Computed values

Task: estimate the r2SCAN+rVV10 result for the band of the Hf-N stretch of N bonded to two C and Hf (mixed with the torsion of CH3 bonded to C; the 3rd highest in wavenumber of 3 such; 2 modes per cell) at the reacting site after the step O-H* + Hf(NEtMe)4 → O-Hf(NEtMe)3* + HNEtMe on α-cristobalite SiO2(101) slab bearing 4.9 single silanols (≡Si-OH) per square nanometer of surface (in-plane cell area of 1.6 nm²) (remark: the product may have lower forms).
Answer: d_avg of the bonds involved in the stretching mode 2.059 Å and Cartesian IFC between the bonded atoms in the bond direction 15.7 eV/Å²